compound  symmetry  system  theory  remark  surface formation energy [J m-2]
RuSeTe(100) surface  Pmn21, #31  5.9 Å thin film  PET-OMAD-S (machine-learned potential)  -  1.2
scheelite-type silver perrhenate(001) surface  -  5.8 Å thin film  MACE-MPA-0 (machine-learned potential)  -  0.2
TaWMo2(010) surface  Cmm2, #35  9.1 Å thin film  GGA-PBE  -  2.8
monoclinic hafnia(010) surface  -  7.7 Å thin film  GGA-PBE  doubtful: it includes the strain energy of another functional's geometry  2.5